Computed values

InTe (indium monotelluride) (P6_3/mmc, No. 194) was studied in r2SCAN+rVV10, where its energy above the convex hull of competing phases equals 61 meV atom⁻¹ and its total DOS at the Fermi energy equals 0.31 per eV per atom.